The (110) surface of Ti3Pd5 in P4/mmm (9.3 Å film) was studied in r2SCAN meta-GGA, where its density of electronic states g(E) within roughly 0.2 eV on either side of the Fermi level equals 0.791 states/eV per atom.